Simulation summary

crystal; space group; functional; spin contribution to the U magnetic moment [Bohr magnetons]; measured
UAs2; P4/nmm; rev-vdW-DF2; 1.48; ordered moment = 1.61 μB (for U, neutron diffraction)
Si2 U1; No. 141; PBE; 1.62; -